First-principles data

Q: What does PBEsol give for Y2InGaN4 [Amm2, no. 38]?
A: The hole effective mass (harmonic mean over directions) is 1.649 mₑ, the VRH shear modulus G is 33.92 GPa, the E_Hill is 93.52 GPa, the maximum zone-centre phonon frequency ω_max of the modelled cell is 588.1 cm^-1, the Poisson's ratio (Voigt–Reuss–Hill average) is 0.378 and the longitudinal acoustic velocity (polycrystalline average) is 5.570 km s⁻¹.

Q: What does r2SCAN give for HgCd4Se5 [I-4] (remark: without LO-TO splitting)?
A: The top zone-centre optical mode is 188 cm^-1.

Q: What does r²SCAN+D4 give for FrCs2I3F6 [C2/m, no. 12]?
A: The electron effective mass is 0.97 mₑ.

Task: estimate the PBEsol result for NbMnRuIr [F-43m, no. 216] (biaxial ε∥ = -0.5%, (111) plane).
Answer: density of states within about 0.2 eV of the Fermi energy 0.405 states/eV per atom, average band velocity magnitude at EF 4.197 10⁵ m/s, spin polarization near EF 31.11 %, max. atomic spin moment ms 3.674 Bohr magnetons, ΔE vs. the undeformed cell 1.077 meV atom⁻¹ and average in-plane stress (tensile positive) -2.366 GPa

Task: estimate the B3PW91 result for Cu2TeCl6 [R-3, no. 148].
Answer: calculated energy gap 2.95 eV

Q: What does PBEsol give for Al3AsSb2 [P3m1] (-2.4% biaxial strain in the (0001) plane)?
A: The volume per atom is 26.2 A^3/atom.

Task: estimate the PBEsol result for K2C4N4IBr [C2/m].
Answer: incompressibility 10 GPa

Q: What does PBEsol+D3 give for LuAl2Si2 [P-3m1] (+1.6% biaxial strain in the (0001) plane, other dimensions held)?
A: The calculated energy gap is 0.00 eV.

Task: estimate the PBEsol result for Rb2FeIr3As4 [C222, no. 21].
Answer: ΔHf -0.41 eV/atom

Task: estimate the HSE06 result for YAgTe2 [Pmm2, no. 25].
Answer: calculated direct band gap 1.166 eV

Q: What does LAK give for TiCoAl2 [P4/mmm, no. 123]?
A: The volume per atom is 13.9 A^3/atom.

Q: What does PBEsol give for Nb2Ag [Fmmm, no. 69]?
A: The density of states within about 0.2 eV of the Fermi energy is 0.663 states/eV per atom, the average band velocity magnitude at EF is 4.671 10⁵ m/s, the VRH shear modulus G is 58.81 GPa, the E_Hill is 157.4 GPa, the Poisson's ratio (Voigt–Reuss–Hill average) is 0.339 and the longitudinal acoustic velocity (polycrystalline average) is 5.035 km s⁻¹.

Task: estimate the PBEsol+SOC result for Tl2VF6 [Fm-3m, no. 225] (uniaxially strained by -0.8% along [111]).
Answer: magnetization M 0.11 μB per atom

Task: estimate the rVV10 result for TaF4 [I4/mmm, no. 139] (-3% (001) biaxial strain, out-of-plane dimension fixed).
Answer: density of states within about 0.2 eV of the Fermi energy 0.587 states/eV per atom, ΔE vs. the undeformed cell 26.15 meV atom⁻¹ and average in-plane stress (tensile positive) -11.69 GPa

Task: estimate the HSE06 result for MgZnSe2 [R-3m, no. 166].
Answer: elastic stiffness c33 135.5 GPa, elastic stiffness c44 29.89 GPa, Poisson's ratio (Voigt–Reuss–Hill average) 0.301, longitudinal acoustic velocity (polycrystalline average) 4.721 km s⁻¹, S-wave velocity of the polycrystalline material 2.519 km s⁻¹ and Debye temperature (elastic) 310.1 K

Q: What does PET-OMAD-S (machine-learned potential) give for Ba2CuZnAl2 [P-6m2, no. 187]?
A: The elastic stiffness c44 is 14.58 GPa, the Poisson's ratio (Voigt–Reuss–Hill average) is 0.359, the longitudinal acoustic velocity (polycrystalline average) is 3.435 km s⁻¹, the S-wave velocity of the polycrystalline material is 1.609 km s⁻¹ and the Debye temperature (elastic) is 177.9 K.

Task: estimate the r²SCAN+rVV10 result for Sn2OH2 [C2/m, no. 12] (remark: without LO-TO splitting).
Answer: top zone-centre optical mode 1313 cm^-1

Task: estimate the AM05 result for CaMgAgLa [Imm2].
Answer: calculated energy gap 0.00 eV

Q: What does HISS give for PtAu2Hg [Cmm2]?
A: The volume per atom is 17.6 A^3/atom.

Q: What does LDA give for HfPt7 [Fm-3m, no. 225]?
A: The density of states within about 0.2 eV of the Fermi energy is 0.966 states/eV per atom.

Q: What does PBEsol+DMFT give for BaRh2Sn [R-3m, no. 166]?
A: The long-time d-shell moment in the paramagnet (maximum over sites) is 0.087 Bohr magnetons, the maximum instantaneous local moment of a d shell is 1.104 Bohr magnetons and the mass enhancement m*/m is 1.158.

Q: What does HSE06 give for InAl3Sb4 [P3m1] (+3% biaxial strain in the (11-20) plane, other dimensions held) (remark: without LO-TO splitting)?
A: The top zone-centre optical mode is 306 cm^-1.

Q: What does r²SCAN+D3(BJ)-ATM give for AlAsO4 [F-43m, no. 216]?
A: The static dielectric constant ε0 is 3.9.

Task: estimate the HSE06 result for Ag2FeSiS4 [Fmm2, no. 42].
Answer: calculated energy gap 2.81 eV